Simulation summary

r2SCAN+D3(BJ) predicts that C5H10N2Te2 (C2/c) has a calculated energy band gap of 1.6 eV.